a-InGaZnO₄, In atom (bonded to 5 O; 2.24 Å from the defect) at an O vacancy (charge +2; the missing O was bonded to 1 In and 2 Zn; nearest metals In at 2.2 Å, Zn at 2.4 Å, Zn at 2.5 Å, Ga at 2.7 Å and Ga at 2.8 Å)
functional: HSE06 on r2SCAN geometries
remark: such values missed their lab check, which had only other elements; a learned potential made the glass; the sign means little, as η is near 1
C_Q(¹¹⁵In): 219 MHz

a-In–Ga–Zn–O with cation ratio In:Ga:Zn = 3:1:1, In atom (with a share of the trapped electrons; neighbours O at 2.08, 2.14, 2.23 and 2.28 Å; nearest metal In at 2.76 Å; 2.11 Å from the defect) at an O vacancy holding one H (charge -1; as H on metal; the missing O was bonded to 2 In and 1 Zn; nearest metals In at 1.6 Å, In at 2.1 Å, In at 2.2 Å, Zn at 2.6 Å and Zn at 3.1 Å)
functional: LAK on r2SCAN geometries
remark: such values missed their lab check, which had only other elements; a learned potential made the glass; it may ionize in a larger cell; metals trap two of the electrons, and in HSE06 such forms are almost never as stable as charge +1
C_Q(¹¹⁵In): -255 MHz
η (EFG): 0.06

In-Ga-O in the amorphous phase (In:Ga at. ratio 3:1), In atom (bonded to 5 O at 2.04 to 2.25 Å) (the higher in coupling of 2 such), defect-free, quenched sample 1
functional: r2SCAN
remark: such values missed their lab check, which had only other elements; a learned potential made the glass
C_Q(¹¹⁵In): 241 MHz
η (EFG): 0.27

amorphous In-Ga-Zn oxide (In:Ga:Zn = 2:1:1), In atom (bonded to 6 O at 2.06 to 2.25 Å), defect-free, quenched sample 6
functional: r2SCAN with semicore states
remark: such values missed their lab check, which had only other elements; a learned potential made the glass
C_Q(¹¹⁵In): -269 MHz

amorphous In-Ga-Zn oxide (In:Ga:Zn = 10:1:1), In atom (bonded to 5 O at 2.08 to 2.21 Å), defect-free, quenched sample 4
functional: LAK on r2SCAN geometries
remark: such values missed their lab check, which had only other elements; a learned potential made the glass; the sign means little, as η is near 1
C_Q(¹¹⁵In): -222 MHz